Simulation summary

Formula & Space group & Functional & Calculated band gap [eV] \\
\hline
B2 F2 O1 Pb1 S2 & Cm & HSE06 & 3.46 \\
Be1 Cd1 Sb4 Sn2 & I$\bar{4}$2m & r2SCAN & 0.00 \\